Q: What does r²SCAN give for a Te substitutional on Sb (Te_Sb) in zinc-blende gallium antimonide (charge state +1)?
A: The distance from Te to Ga (the 4 nearest Ga) is 2.76 Å and the stretching force constant between Te and Ga (the 4 nearest Ga) is 2.7 eV/Å².